Calculated properties

Mn2Cr3FeO8 (R-3m), neutral Fe-on-Mn antisite, 28-atom cell, from the pure elements
functional: GGA-PBEsol
defect formation energy: 0.7 eV

Ba4Ag2Ga (R-3m), neutral Ba vacancy (5-fold site), 28-atom cell, from the pure elements
functional: SevenNet-l3i5 (machine-learned potential)
defect formation energy: 1.0 eV

Y2Pd5Ag (I4/mmm), neutral antisite yttrium on the palladium sublattice (next to 8 Pd and 4 Y), 32-atom supercell, referenced to the pure elements
functional: HSE06 hybrid DFT
remark: doubtful: it includes the strain energy of another functional's geometry
defect formation energy: 2.0 eV

Ga4AlAs2Sb3 (Cm), neutral antisite aluminum on the gallium sublattice (next to 4 Sb), 30-atom supercell, referenced to the pure elements
functional: MACE-MPA-0 (machine-learned potential)
defect formation energy: 0.0 eV

ZnGaBi (F-43m), neutral interstitial hydrogen atom, 24-atom supercell, referenced to the pure elements
functional: GGA-PBEsol
remark: doubtful
defect formation energy: 0.6 eV

Pd3InAs (P1), neutral In vacancy (site 1 of 2), 30-atom cell, from the pure elements
functional: AM05
remark: doubtful: it includes the strain energy of another functional's geometry
defect formation energy: 2.0 eV

CaScAu4Al2 (R-3m), neutral gold-site vacancy (10-fold site), 32-atom supercell, referenced to the pure elements
functional: MACE-MPA-0 (machine-learned potential)
defect formation energy: 0.9 eV

Ir7Zn (Fm-3m), neutral Ir-on-Zn antisite, 32-atom cell, Ir-rich
functional: r²SCAN+SOC
remark: doubtful
defect formation energy: 0.2 eV

FeGa4 (Im-3m), neutral antisite iron on the gallium sublattice, 25-atom host supercell, Fe-rich regime
functional: MACE-MPA-0 (machine-learned potential)
defect formation energy: 0.9 eV

BaCaPd10 (Pmmm), neutral palladium-site vacancy (site 3 of 5), 24-atom supercell, referenced to the pure elements
functional: BLYP
remark: doubtful: it includes the strain energy of another functional's geometry
defect formation energy: 0.3 eV

Au14CuGe (Amm2), neutral antisite copper on the gold sublattice (site 2 of 7), 32-atom supercell, referenced to the pure elements
functional: r2SCAN meta-GGA
defect formation energy: 0.1 eV

Y8Sb3PTe4 (R-3m), neutral Te vacancy (site 1 of 2), 32-atom cell, from the pure elements
functional: GGA-PBEsol
defect formation energy: 3.7 eV

Nb4MoS10 (R3m), neutral niobium-site vacancy (site 4 of 4), 45-atom supercell, referenced to the pure elements
functional: r²SCAN+D3(BJ)
defect formation energy: 5.7 eV

HgZn4S5 (I-4), neutral interstitial zinc, 40-atom supercell, referenced to the pure elements
functional: r²SCAN-L
remark: doubtful: it includes the strain energy of another functional's geometry
defect formation energy: 2.3 eV

CaMg2Rh (Cmcm), neutral magnesium-site vacancy, 32-atom supercell, referenced to the pure elements
functional: r2SCAN meta-GGA
remark: doubtful
defect formation energy: 1.7 eV

BaPtAl6 (P4/mmm), neutral Al vacancy (5-fold site), 32-atom cell, from the pure elements
functional: GGA-PBEsol
defect formation energy: 1.3 eV